First-principles data

With r2SCAN meta-GGA, we obtain for Hf2NbTiN2 in Amm2, orthorhombic a volume of 14.1 Å3/atom.

With Stillinger-Weber (force field), we obtain for Cd4S3Se in R3m, rhombohedral a volume of 25.5 Å3/atom.